Computed values

- MgRh3In2 (P-3m1, trigonal): HSE (remark: doubtful: it includes the strain energy of another functional's geometry) formation energy -0.75 eV per atom
- Ti2Ge3C5 (P3m1, trigonal): WC (remark: doubtful: it includes the strain energy of another functional's geometry) formation energy 0.19 eV per atom
- W3Mo5 (Im-3m): GGA-PBEsol formation energy -0.01 eV per atom
- AgBa2ReO6 (Fm-3m, cubic): GGA-PBEsol formation energy -2.03 eV per atom
- Mo4Si2CN (P-3m1, trigonal): HSE formation energy -0.07 eV per atom
- InAl2SbAs2 (Cm): PET-OMat-S (machine-learned potential) formation energy -0.29 eV per atom
- Cs2PdO2 (Cmc2_1, orthorhombic): GGA-PBEsol formation energy -0.97 eV per atom
- NbMoSi4 (P4/mmm, tetragonal): DFT-LDA formation energy -0.58 eV per atom
- Ga3AsSb2 (Pmm2, orthorhombic): GGA-PBEsol formation energy -0.16 eV per atom
- Ir2AuZn3 (Cmmm, orthorhombic): SOGGA formation energy -0.18 eV per atom
- SrSnSSe (Pmm2, orthorhombic): WC formation energy -1.43 eV per atom
- Ra2Cu4AsP3 (Amm2, orthorhombic): DFT-LDA formation energy -0.51 eV per atom